Computed values

Within transition-state theory on r²SCAN+rVV10, the reaction O-H* + benzaldehyde → O-(benzaldehyde·H)* on amorphous SiO2 surface bearing 4.1 OH groups per nm² (10 Pa gas pressure, 1.45 nm² cell) (remark: this method missed its lab check on sticking probabilities; one patch of a glass that a learned potential made; the slab has a lower form) is found to have an Ea(from adsorbed state, 250 °C) in the Arrhenius rate law of 1.49 eV, a log10 of the prefactor of the reaction from the adsorbed state in s⁻¹ at 250 °C of 12.9, a log10 of the rate constant from the adsorbed state in s⁻¹ at 250 °C of -1.4, a log10(k_rev/s⁻¹) at 250 °C of 3.7 and a log10(forward TOF / s⁻¹) at 250 °C, without the back reaction of -3.7.